At the PBEsol level, NbVP in P-62m shows a lowest zone-center optical phonon frequency (negative if imaginary) of 138.3 cm⁻¹.

According to r2SCAN, Ga₅AlN₆ (gallium aluminum nitride) in Cmmm, #65 ((001) in-plane biaxial strain of +2%, no out-of-plane cell relaxation) has a lowest zone-center optical phonon frequency (negative if imaginary) of 134.3 cm⁻¹, an orientationally averaged electronic relative permittivity εr,∞ of 7.144 and a long-wavelength refractive index n∞ averaged over polarisation directions of 2.673.

At the MACE-MPA-0 (machine-learned potential) level, Ta₃HfC₂N₂ in P3m1, #156 shows a lowest zone-center optical phonon frequency (negative if imaginary) of 55.55 cm⁻¹.

At the r2SCAN level, beta-HgS in F-43m (+2% biaxial strain in the (001) plane) shows a lowest zone-center optical phonon frequency (negative if imaginary) of 142.0 cm⁻¹.

According to r2SCAN, In₂Al₃N₅ (indium aluminum nitride) in I4̄m2, #119 (lattice fixed to that of In₂Ga₃N₅) has a lowest zone-center optical phonon frequency (negative if imaginary) of 92.90 cm⁻¹.

At the GAM level, La2Zn2PSbO2 in P4mm (+3% uniaxial strain along [100], other dimensions held) (remark: doubtful) shows a lowest zone-center optical phonon frequency (negative if imaginary) of 26.80 cm⁻¹.

According to PET-OMat-S (machine-learned potential), intermetallic Co₇Al in Fm3̄m, #225 (under uniaxial strain of -1.5% in the [001] direction) has a lowest zone-center optical phonon frequency (negative if imaginary) of 87.42 cm⁻¹.

At the PET-MAD-S 1.6 (machine-learned potential) level, Ga₂InB₂Sb₅ in R3m, #160 shows a lowest zone-center optical phonon frequency (negative if imaginary) of 34.26 cm⁻¹.

At the PBEsol level, K₂PbTiTe₄ (potassium lead titanium telluride) in P2/m, #10 (remark: doubtful) shows a lowest zone-center optical phonon frequency (negative if imaginary) of -53.47 cm⁻¹.

According to PBEsol, CsZnBiF₆ (cesium zinc bismuth fluoride) in P312, #149 ((101̄0) in-plane biaxial strain of -1.5%, no out-of-plane cell relaxation) has a lowest zone-center optical phonon frequency (negative if imaginary) of -46.91 cm⁻¹, an orientationally averaged electronic relative permittivity εr,∞ of 2.365 and a long-wavelength refractive index n∞ averaged over polarisation directions of 1.538.

At the r2SCAN level, Ga₅InBAs₇ in R3m, #160 (uniaxially strained by +3% along [0001], zero transverse strain) shows a lowest zone-center optical phonon frequency (negative if imaginary) of 34.68 cm⁻¹.

According to optB86b-vdW, half-Heusler CoVGe has a lowest zone-center optical phonon frequency (negative if imaginary) of 251.1 cm⁻¹.

According to HSE06, intermetallic LiCu₃ in Pm3̄m, #221 has a lowest zone-center optical phonon frequency (negative if imaginary) of 159.3 cm⁻¹.

At the MACE-MPA-0 (machine-learned potential) level, InAl₂As₃ (indium aluminum arsenide) in I4̄m2, #119 shows a lowest zone-center optical phonon frequency (negative if imaginary) of 69.27 cm⁻¹.

At the r2SCAN level, AlSb in P63/mmc (+2% biaxial strain in the (0001) plane, other dimensions held) shows a lowest zone-center optical phonon frequency (negative if imaginary) of 94.97 cm⁻¹.

According to PBEsol, intermetallic V₅Os in Cmmm, #65 has a lowest zone-center optical phonon frequency (negative if imaginary) of 189.9 cm⁻¹.

According to LDA, O in Cmcm has a lowest zone-center optical phonon frequency (negative if imaginary) of 117.3 cm⁻¹.

According to PBEsol, AlScN₂ (aluminum scandium nitride) in C2/m, #12 ((100) in-plane biaxial strain of +3%, no out-of-plane cell relaxation) has a lowest zone-center optical phonon frequency (negative if imaginary) of 128.7 cm⁻¹, an orientationally averaged electronic relative permittivity εr,∞ of 8.342 and a long-wavelength refractive index n∞ averaged over polarisation directions of 2.888.

At the PBEsol level, CoPdAgIn in Pmmm (+3% shear strain between [001] and [010]) (remark: doubtful: it relaxed to a cell whose proportions differ from the given one's by over 8%) shows a lowest zone-center optical phonon frequency (negative if imaginary) of 81.53 cm⁻¹.

At the SevenNet-l3i5 (machine-learned potential) level, CaCdO₂ (calcium cadmium oxide) in R3̄m, #166 shows a lowest zone-center optical phonon frequency (negative if imaginary) of 119.3 cm⁻¹.

At the MACE-MPA-0 (machine-learned potential) level, AgGaTe₂ (silver gallium telluride) in I4̄2d, #122 (under uniaxial strain of -1.5% in the [110] direction) shows a lowest zone-center optical phonon frequency (negative if imaginary) of 33.51 cm⁻¹.

At the r2SCAN level, intermetallic PdAu₂Zn₂ in R3̄m, #166 (at 6 GPa) shows a lowest zone-center optical phonon frequency (negative if imaginary) of 100.8 cm⁻¹.

According to HISS, Mg4LaAg in P4/mmm has a lowest zone-center optical phonon frequency (negative if imaginary) of 66.86 cm⁻¹.

At the HSE06 level, BaSr₂CaSe₄ (barium strontium calcium selenide) in P2/m, #10 (under uniaxial strain of -3% in the [100] direction) shows a lowest zone-center optical phonon frequency (negative if imaginary) of 62.40 cm⁻¹.